DFT results

transition-state theory on r2SCAN+rVV10 predicts that tetrakis(dimethylamido)hafnium adsorbed on a full inhibitor layer of ethanethiol (bound by EtSH → C2H5S* + ½ H2; 6.1 per nm²), less one molecule per cell, on bare Cu(111) (1.48 nm² cell, gas at 10 Pa) (remark: not checked against measurements; with estimated vibrations) has a log10 of the equilibrium fractional coverage by the intact molecule at 250 °C, ignoring reactions of -8.6.
HSE06 on r2SCAN geometries gives an O atom (bonded to 3 In and 1 Ga at 1.92 to 2.47 Å) in InGaZnO4 in a low-density amorphous state at 5.24 g/cm³ (defect-free, quenched sample 6) (remark: such values missed their lab check; a learned potential made the glass) a NQCC C_Q for ¹⁷O of 3.99 MHz.
r2SCAN+rVV10 gives the reaction [C2H3O2]* + Ru(tmm)(CO)3 → [C2H3O2]Ru(tmm)(CO)2* + CO (Ru(tmm)(CO)3 = tricarbonyl(trimethylenemethane)ruthenium) at a full inhibitor layer of acetic acid (bound by AcOH + OH* → C2H3O2* + H2O; 3.8 per nm²), less one molecule per cell, on non-crystalline RuO2 skin on Ru(0001) carrying 3.8 OH groups per nm² (native oxide of ruthenium, modelled) (1.57 nm² cell) (remark: not checked against measurements; an unconfirmed saddle; one patch of a glass that a learned potential made; the reference layer relaxed to a lower form) an apparent barrier (transition state vs. separated reactants) of 1.41 eV and an activation energy from the adsorbed state of 2.23 eV.
PBE0-D3(BJ)//ωB97X-D3(BJ) predicts that the gas-phase dissociative electron attachment e⁻ + MoHCl4 → MoHCl3 + Cl⁻ (remark: not checked against measurements) has a thermochemical reaction threshold ΔE(0 K) of -1.18 eV.